DFT results

| crystal | symmetry | theory | result |
|---|---|---|---|
| ZrSeS | P3m1, #156 | r²SCAN, averaged at 300 K | average effective mass of holes 0.41 m_e |
| LaCuBi2 | I4/mmm, #139 | r²SCAN+rVV10, from the Fermi surface | average plasma frequency 4.60 eV |
| Li2MnWO6 | R3, #146 | r2SCAN | average volume per atom 9.4 Å³ per atom |
| AuGa9 | R32, #155 | r2SCAN | average volume per atom 19.4 Å³ per atom |
| ScIrGe | Pnma, #62 | r²SCAN+rVV10 | magnetic moment 0.00 μB/atom |
| Ba2PbCeO6 | R-3, #148 | the Bethe-Salpeter equation (on r²SCAN's bands) | S_1 exciton binding energy (BSE) 0.729 eV; energy of the first bright exciton relative to the lowest singlet exciton 436 meV; total oscillator strength density of the lowest-lying bright exciton 0.16 per nm³; polarization-maximized oscillator strength of the lowest bright excitonic transition 0.5 per nm³; exciton singlet–triplet splitting 155.4 meV |
| PbBi2Po2Te2 | R-3m | derived from perturbation theory for the dielectric response (r²SCAN) | largest principal refractive index 5.85; mean Born dynamical charge on Pb 6.26 e |
| LaBiWO6 | Pc, #7 | r²SCAN with spin-orbit coupling | valence-band-edge valley splitting calculated with r²SCAN 0.000 meV |
| Cu2PdSn | F-43m, #216 | r²SCAN+rVV10 | average volume per atom 14.6 Å³ per atom |
| LiZrSiAs | P4/nmm | PBEsol | intrinsic resistivity at 300 K 17.3 μΩ cm |
| MgNiZnSi | P6_3mc, #186 | r2SCAN | average volume per atom 14.1 Å³ per atom |
| KMnSb | P4/nmm, #129 | r²SCAN+rVV10, averaged at 300 K | average effective mass of holes 0.77 m_e |